Computed values

According to r2SCAN, Cu₂AlBS₄ (#42) has a strong-absorption onset (α = 10 μm⁻¹) of 3.298 eV, a R at 589 nm of 23.36 %, a n at 589 nm of 2.870, a k (589 nm) of 0.043, a n at 193 nm of 2.726 and a k (193 nm) of 1.662.